Calculated properties

## W (Pm-3n), Cl–vacancy complex, the lowest of the inequivalent W sites, Cl next to 8 W
r2SCAN meta-GGA results
remark: not checked against measurements
binding energy Eb between the vacancy and the Cl interstitial (zero-point vibrations omitted, positive if binding is favourable): 5.57 eV
ZPE-corrected binding energy of interstitial chlorine to the vacancy (positive for attraction): 5.61 eV

## hydrolytic cleavage of the silicon–nitrogen bond of the SiCN model compound SiF3-N(CH3)SiH3 by H2O in an aqueous medium, 3 further explicit waters, in pure water, associative path
LC-ωPBE-D3(BJ)/SMD//B3LYP-D4 results
remark: this method missed its lab check; the change with temperature is unreliable; ωB97M-V's Si-N barriers are far below those from measured etch rates
log10 of the Eyring rate constant per bond (s⁻¹) in pure water at 80 °C: 5.5
log10 of the Eyring rate constant per bond (s⁻¹) in pure water at 160 °C: 5.4

## amorphous InZnO_x (In/Zn = 2/1), O atom (bonded to 3 In and 1 Zn; 2.55 Å from the defect) at an O vacancy holding one H (charge -1; as H on metal; the missing O was bonded to 3 In; nearest metals In at 1.9 Å, In at 2.0 Å, In at 2.7 Å, Zn at 3.0 Å and Zn at 3.1 Å)
r2SCAN meta-GGA results
remark: not checked against measurements; a learned potential made the glass; it may ionize in a larger cell; metals trap two of the electrons, and in HSE06 such forms are almost never as stable as charge +1; without the cell's charged background, about 0.2 eV higher per unit of positive charge; with the core hole its sign may differ
ΔEB(O 1s, initial state) with respect to the pristine-film O average: -0.17 eV
change in the atom's initial-state O 1s binding energy on introducing the defect: -0.17 eV

## Ge vacancy defect near the (001) Ge/GeO2 interface, 2.1 Å into the Ge from interface 1, at a site bonded to 4 Ge, Fermi level at the VBM of Ge, against Ge
HSE06 hybrid DFT results
remark: one site in one model; not converged with the cell's size; not checked against measurements
E^f (q = -3): 3.83 eV

## the reaction HCOOH* → COOH* + H* on Mo(110) precovered with 5.3 I per nm², 1.12 nm² cell
RPBE//rev-vdW-DF2 results
remark: not checked against measurements
ΔEr (each adsorbed species calculated separately): -0.69 eV

## AlH(CH3)Cl/Ni2Al3(10-11) (Al-terminated)
rev-vdW-DF2 results
remark: this method missed its lab check
Ead (negative = bound): -2.30 eV
formation energy referenced to solid Al and gas-phase CH4, HCl and H2: -2.32 eV

## β-SiC, Cu substituting for Si (CuSi), net spin 2 μB at charge -1 and 1 μB at charge -2
DD-r²SCAN results
remark: the spin is unsure; such values missed their lab check
lattice relaxation energy in charge state -1, starting from the relaxed structure of charge state -2: 0.27 eV
Huang–Rhys factor S for relaxation in charge state -1 from the geometry of charge state -2: 4.2
effective phonon energy ħΩ in charge state -1, along the -1/-2 configuration coordinate: 54 meV
lattice relaxation energy in charge state -2, starting from the relaxed structure of charge state -1: 0.27 eV
Huang–Rhys factor S for relaxation in charge state -2 from the geometry of charge state -1: 4.2
effective phonon energy ħΩ in charge state -2, along the -1/-2 configuration coordinate: 55 meV

## amorphous In-Ga oxide (In:Ga = 1:5), O atom (bonded to 1 In and 2 Ga; 3.14 Å from the defect) at an O vacancy (charge 0; the missing O was bonded to 1 In and 2 Ga; nearest metals Ga at 1.3 Å, Ga at 1.4 Å, In at 2.6 Å, Ga at 3.3 Å and In at 3.7 Å)
r2SCAN meta-GGA results
remark: such values missed their lab check; a learned potential made the glass
C_Q(¹⁷O): 4.08 MHz
ηQ: 0.46

## Ge–Ge bond rupture on H₂O attack in aqueous medium (germanium represented by the cluster Ge(OH)F2–GeH3), 3 further explicit waters, in pure water, associative path
r²SCAN-D4/SMD//B3LYP-D4 results
remark: this method missed its lab check; ωB97M-V's barriers for Ge and SiGe are far above those from measured etch rates
Gibbs free energy barrier at 25 °C (largest rise from the reactants or any preceding minimum): 162.0 kJ/mol
log10 of the Eyring rate constant per bond (s⁻¹) in pure water at 25 °C: -15.6

## amorphous InGaZnO4 of low density (4.75 g/cm³), O atom (bonded to 1 In and 2 Zn; 3.54 Å from the defect) at an O vacancy with one H 3.0 Å away (charge -1; as H on metal; the missing O was bonded to 2 In and 1 Zn; the metals nearest to the vacant site are In at 1.4 Å, In at 2.4 Å, Zn at 2.6 Å, Ga at 3.1 Å and In at 3.7 Å)
r2SCAN meta-GGA results
remark: not checked against measurements; a learned potential made the glass; metals trap two of the electrons, and in HSE06 such forms are almost never as stable as charge +1; without the cell's charged background, about 0.2 eV higher per unit of positive charge; with the core hole its sign may differ
ΔEB(O 1s, initial state) with respect to the pristine-film O average: -0.61 eV
change in the atom's initial-state O 1s binding energy on introducing the defect: -0.08 eV

## elementary step Al(CH3)ClI* → Al(CH3)Cl* + I* on the Al/Cu-terminated θ-CuAl2(101) surface
RPBE//rev-vdW-DF2 results
forward barrier Ea,fwd, referenced to the adsorbed reactant: 0.12 eV
transition-state energy referenced to the vapour-phase reactant: -0.57 eV

## a-InGaZnO (In:Ga:Zn = 10:1:1), 6 Zn atoms, defect-free, quenched sample 6
r2SCAN meta-GGA results
remark: not checked against measurements; a learned potential made the glass
initial-state ΔBE(Zn 1s), avg. of the 4 atoms bonded to 4 O vs. avg. of all Zn: -0.01 eV